First-principles data

orthorhombic LaRh(010) on top of cuprite Cu2O(110) / r²SCAN+rVV10 with HSE06 band edges (remark: this method failed a lab check: a barrier's change between two metals on one substrate) / electron barrier: 0.56 eV / hole barrier: 1.39 eV
bilayer with ZrSeS on top of PtSeTe / r²SCAN+rVV10 with HSE06 band edges (remark: unreliable, as it has next to no gap) / electron barrier from the lower sheet into the upper: -0.965 eV
orthorhombic AlGaN2(010) [wurtzite (10-10)]/rhombohedral Al2O3(01-12) junction / r²SCAN+rVV10 / work of separation: 1.26 J/m² / shortest distance across: 1.92 Å / interface dipole: -0.04 eV
PdZn/SiGe(001) Schottky contact / r²SCAN with HSE06 band edges (remark: this method failed its lab check) / electron barrier: 0.75 eV / hole barrier: 0.28 eV